formula & space group & theory & result \\
\hline
tetragonal NbNi15Si4 & P4/mmm & r2SCAN & interband ε2 (0.5 eV) 27; interband ε2 (0.75 eV) 50; interband ε2 (1 eV) 55; interband ε2 (1.25 eV) 63; interband ε2 (1.5 eV) 52; interband ε2 (2 eV) 31 \\
Ca2Y3Pt2 & C2/m & r2SCAN & interband ε2 (0.5 eV) 63; interband ε2 (0.75 eV) 46; interband ε2 (1 eV) 34; interband ε2 (1.25 eV) 24; interband ε2 (1.5 eV) 21; interband ε2 (2 eV) 14 \\
hexagonal MoIr5 & P-62m & r2SCAN & interband ε2 (3 eV) 26; interband ε2 (5 eV) 11 \\
tetragonal Sc2Pt4AlSi3 & P-4m2 & r2SCAN & interband ε2 (0.5 eV) 60; interband ε2 (0.75 eV) 26; interband ε2 (1 eV) 22; interband ε2 (1.25 eV) 18; interband ε2 (1.5 eV) 18; interband ε2 (2 eV) 14 \\
tetragonal BaCaMgSn2 & I-4m2 & r2SCAN & interband ε2 (0.5 eV) 12; interband ε2 (0.75 eV) 12; interband ε2 (1 eV) 12; interband ε2 (1.25 eV) 24; interband ε2 (1.5 eV) 15; interband ε2 (2 eV) 16 \\
Nb2Se & C2/m & r2SCAN & interband ε2 (0.5 eV) 81; interband ε2 (0.75 eV) 52; interband ε2 (1 eV) 40; interband ε2 (1.25 eV) 33; interband ε2 (1.5 eV) 28; interband ε2 (2 eV) 21 \\
orthorhombic MgHfZnSn & Pmmm & r2SCAN & interband ε2 (3 eV) 17; interband ε2 (5 eV) 12 \\
trigonal Sr3Au4In2Ga2 & P-3m1 & r2SCAN & interband ε2 (3 eV) 6.8; interband ε2 (5 eV) 4.7 \\
Y2Pd3AuSn4 & P-4m2 & r2SCAN & interband ε2 (0.5 eV) 30; interband ε2 (0.75 eV) 31; interband ε2 (1 eV) 25; interband ε2 (1.25 eV) 19; interband ε2 (1.5 eV) 17; interband ε2 (2 eV) 12 \\
LuRh3B2 & P6/mmm & r2SCAN & interband ε2 (0.5 eV) 61; interband ε2 (0.75 eV) 35; interband ε2 (1 eV) 29; interband ε2 (1.25 eV) 24; interband ε2 (1.5 eV) 22; interband ε2 (2 eV) 15 \\
tetragonal ordered CaRh2Sb1.5As0.5 & P-4m2 & r2SCAN & interband ε2 (0.5 eV) 67; interband ε2 (0.75 eV) 47; interband ε2 (1 eV) 30; interband ε2 (1.25 eV) 27; interband ε2 (1.5 eV) 21; interband ε2 (2 eV) 9.8 \\
rhombohedral Pt3CuAs8 & R-3 & r2SCAN & interband ε2 (0.5 eV) 14; interband ε2 (0.75 eV) 20; interband ε2 (1 eV) 15; interband ε2 (1.25 eV) 16; interband ε2 (1.5 eV) 20; interband ε2 (2 eV) 24 \\
Zr5Ge2Si2 & Cmce & r2SCAN & interband ε2 (3 eV) 14; interband ε2 (5 eV) 10 \\
tetragonal Y2Pd3AgGe4 & P-4m2 & r2SCAN & interband ε2 (0.5 eV) 45; interband ε2 (0.75 eV) 31; interband ε2 (1 eV) 25; interband ε2 (1.25 eV) 23; interband ε2 (1.5 eV) 20; interband ε2 (2 eV) 12 \\
rhombohedral NiTeSe2 & R-3m & r2SCAN & interband ε2 (3 eV) 10; interband ε2 (5 eV) 3.8 \\
rhombohedral PuZnPN & R-3m & r2SCAN & interband ε2 (0.5 eV) 17; interband ε2 (0.75 eV) 19; interband ε2 (1 eV) 16; interband ε2 (1.25 eV) 13; interband ε2 (1.5 eV) 11; interband ε2 (2 eV) 6.9 \\
Y3Cu2Ag4 & C2/m & r2SCAN & interband ε2 (3 eV) 7.2; interband ε2 (5 eV) 4.3 \\
Heusler Co2HfSn & Fm-3m & r2SCAN & interband ε2 (0.5 eV) 7.7; interband ε2 (0.75 eV) 6.4; interband ε2 (1 eV) 6.5; interband ε2 (1.25 eV) 9.1; interband ε2 (1.5 eV) 9.4; interband ε2 (2 eV) 19 \\
rhombohedral La2PdAl3 & R-3m & r2SCAN & interband ε2 (3 eV) 10; interband ε2 (5 eV) 8.0 \\
Ta3CSb & Cmcm & r2SCAN & interband ε2 (0.5 eV) 66; interband ε2 (0.75 eV) 53; interband ε2 (1 eV) 41; interband ε2 (1.25 eV) 35; interband ε2 (1.5 eV) 25; interband ε2 (2 eV) 19 \\
MoSi2-type Au2Al & I4/mmm & r2SCAN & interband ε2 (3 eV) 14; interband ε2 (5 eV) 4.5 \\
monoclinic PtZn5 & C2/m & r2SCAN & interband ε2 (0.5 eV) 46; interband ε2 (0.75 eV) 41; interband ε2 (1 eV) 32; interband ε2 (1.25 eV) 27; interband ε2 (1.5 eV) 27; interband ε2 (2 eV) 22 \\
tetragonal MgCo4P2 & P4_2/mnm & r2SCAN & interband ε2 (3 eV) 12; interband ε2 (5 eV) 6.7 \\
Hf3ZrN4 & P63/mmc & r2SCAN & interband ε2 (3 eV) 3.1; interband ε2 (5 eV) 4.1 \\
tetragonal Mg5Au4Sn & P4/mmm & r2SCAN & interband ε2 (3 eV) 4.6; interband ε2 (5 eV) 2.7 \\
orthorhombic ScZr2Rh5 & Pbam & r2SCAN & interband ε2 (0.5 eV) 63; interband ε2 (0.75 eV) 37; interband ε2 (1 eV) 32; interband ε2 (1.25 eV) 31; interband ε2 (1.5 eV) 30; interband ε2 (2 eV) 25 \\
rhombohedral Ba3Pt7Cu2 & R-3m & r2SCAN & interband ε2 (3 eV) 11; interband ε2 (5 eV) 6.5 \\
monoclinic Y6ZnTe3Se2 & C2/m & r2SCAN+rVV10 & interband ε2 (3 eV) 5.5; interband ε2 (5 eV) 7.8 \\
tetragonal PrPdIn2 & I4mm & r2SCAN & interband ε2 (3 eV) 15; interband ε2 (5 eV) 7.9 \\
tetragonal ordered LaMg0.5Zn1.5In2 & P-4m2 & r2SCAN & interband ε2 (3 eV) 16; interband ε2 (5 eV) 5.6 \\
orthorhombic Nb3GeB & Cmcm & r2SCAN & interband ε2 (3 eV) 17; interband ε2 (5 eV) 11 \\
tetragonal Mn2NiGa & I-4m2 & r2SCAN & interband ε2 (3 eV) 19; interband ε2 (5 eV) 8.3 \\